Computed values

compound	symmetry	theory	result
Y₃Pt₂CuAl₃	P-62m, No. 189	GGA-PBEsol	lowest zone-centre optic mode frequency (negative when imaginary) 87.11 1/cm; phonon-limited basal-plane resistivity at 300 K 43.32 uOhm cm; phonon resistivity ρ_ph parallel to c at T = 300 K 15.82 uOhm cm; e-ph coupling constant 0.408; electron mean free path at 300 K 5.644 nm
CsKMg₂P₂	P4mm, No. 99	DFT-LDA	theoretical lowest direct bandgap 1.629 eV